Task: estimate the DFT (r2SCAN) result for Ag2Au5Zn3 [C2/c].
Answer: average Ag Bader charge 0.15 e, average Au Bader charge -0.41 e and average Zn Bader charge 0.58 e

Task: estimate the DFT (r2SCAN) result for Y2Ir3Pd2B4 [Fmmm].
Answer: average Y Bader charge 1.77 e, average Ir Bader charge -1.01 e, average Pd Bader charge -0.22 e and average B Bader charge -0.02 e

Q: What does r2SCAN+rVV10 give for orthorhombic FeK2Se2 [Ibam, no. 72]?
A: The average K Bader charge is 0.79 e, the average Fe Bader charge is 0.85 e and the average Se Bader charge is -1.22 e.

Task: estimate the DFT (r2SCAN) result for orthorhombic Ag2CuSr3 [Pnma, no. 62].
Answer: average Sr Bader charge 1.25 e, average Cu Bader charge -0.84 e and average Ag Bader charge -1.46 e

Task: estimate the DFT (r2SCAN) result for trigonal Ba3O9Ru2Sr [P-3m1, no. 164].
Answer: average Ba Bader charge 1.60 e, average Sr Bader charge 1.57 e, average Ru Bader charge 2.09 e and average O Bader charge -1.17 e

Q: What does DFT (r2SCAN) give for orthorhombic TeY7 [Cmcm, no. 63]?
A: The average Y Bader charge is 0.26 e and the average Te Bader charge is -1.80 e.

Task: estimate the DFT (r2SCAN) result for K3Cu8S6 [C2/m].
Answer: average K Bader charge 0.82 e, average Cu Bader charge 0.42 e and average S Bader charge -0.97 e

Q: What does DFT (r2SCAN) give for orthorhombic HfNb3 [Cmcm, no. 63]?
A: The average Hf Bader charge is 0.67 e and the average Nb Bader charge is -0.22 e.

Q: What does DFT (r2SCAN) give for orthorhombic AlCrTi [Amm2, no. 38]?
A: The average Ti Bader charge is 1.08 e, the average Cr Bader charge is -0.78 e and the average Al Bader charge is -0.30 e.

Q: What does DFT (r2SCAN) give for LaIrPF [P4/nmm]?
A: The average La Bader charge is 1.84 e, the average Ir Bader charge is -0.51 e, the average P Bader charge is -0.49 e and the average F Bader charge is -0.85 e.

Q: What does r2SCAN+U give for triclinic BaCr2FeO8 [P-1, no. 2]?
A: The average Ba Bader charge is 1.69 e, the average Fe Bader charge is 1.67 e, the average Cr Bader charge is 2.19 e and the average O Bader charge is -0.97 e.

Task: estimate the DFT (r2SCAN) result for Ca2PdZn16 [R3m].
Answer: average Ca Bader charge 1.37 e, average Pd Bader charge -0.69 e and average Zn Bader charge -0.13 e

Task: estimate the DFT (r2SCAN) result for tetragonal IrO4Ru [I41md, no. 109].
Answer: average Ru Bader charge 1.86 e, average Ir Bader charge 1.88 e and average O Bader charge -0.93 e

Q: What does DFT (r2SCAN) give for cubic AgLa2Ru [Fm-3m, no. 225]?
A: The average La Bader charge is 1.26 e, the average Ru Bader charge is -1.59 e and the average Ag Bader charge is -0.94 e.

Q: What does DFT (r2SCAN) give for monoclinic BiCrFO4 [C2/m, no. 12]?
A: The average Bi Bader charge is 2.23 e, the average Cr Bader charge is 2.21 e, the average O Bader charge is -0.93 e and the average F Bader charge is -0.74 e.

Task: estimate the r2SCAN+rVV10 result for monoclinic Cl7Cs3Pa [Cm, no. 8].
Answer: average Cs Bader charge 0.88 e, average Pa Bader charge 2.52 e and average Cl Bader charge -0.74 e

Q: What does DFT (r2SCAN) give for hexagonal BaIr3Si2 [P6/mmm, no. 191]?
A: The average Ba Bader charge is 1.29 e, the average Ir Bader charge is -1.07 e and the average Si Bader charge is 0.95 e.

Task: estimate the r2SCAN+rVV10 result for rhombohedral Ba5La3Se8 [R-3m, no. 166].
Answer: average Ba Bader charge 1.32 e, average La Bader charge 1.70 e and average Se Bader charge -1.46 e

Q: What does r2SCAN+rVV10 give for triclinic C5H6Cl2HgI2N2 [P-1, no. 2]?
A: The average Hg Bader charge is 0.52 e, the average C Bader charge is 0.55 e, the average N Bader charge is -1.31 e, the average H Bader charge is 0.08 e, the average I Bader charge is -0.42 e and the average Cl Bader charge is -0.15 e.

Q: What does DFT (r2SCAN) give for tetragonal Rh4TiZn3 [P4/mmm, no. 123]?
A: The average Ti Bader charge is 1.56 e, the average Rh Bader charge is -0.69 e and the average Zn Bader charge is 0.40 e.

Q: What does DFT (r2SCAN) give for rhombohedral F6MgSb [R-3, no. 148]?
A: The average Mg Bader charge is 1.80 e, the average Sb Bader charge is 2.84 e and the average F Bader charge is -0.77 e.

Task: estimate the DFT (r2SCAN) result for Mg6Pd2In [Immm].
Answer: average Mg Bader charge 1.41 e, average Pd Bader charge -2.98 e and average In Bader charge -2.47 e

Q: What does DFT (r2SCAN) give for tetragonal Mn4Ti5Zr [P4/mmm, no. 123]?
A: The average Zr Bader charge is -0.08 e, the average Ti Bader charge is 0.99 e and the average Mn Bader charge is -1.22 e.

Q: What does DFT (r2SCAN) give for Sc2VO4(AsO4) [I-4m2]?
A: The average Sc Bader charge is 2.19 e, the average V Bader charge is 2.27 e, the average As Bader charge is 2.85 e and the average O Bader charge is -1.19 e.